r2SCAN predicts that an O atom (bonded to 2 In and 2 Zn; 2.81 Å from the defect) at interstitial H (charge -1; as H on metal; nearest metals Zn at 1.7 Å, Ga at 1.8 Å, In at 2.6 Å, Ga at 3.0 Å and Zn at 3.0 Å) in amorphous phase of In-Ga-Zn-O with 2:1:3 cation stoichiometry (remark: such values missed their lab check; a learned potential made the glass; usually not the lowest form at this charge) has a quadrupole coupling C_Q of ¹⁷O of -3.17 MHz and a field-gradient asymmetry η of 0.57.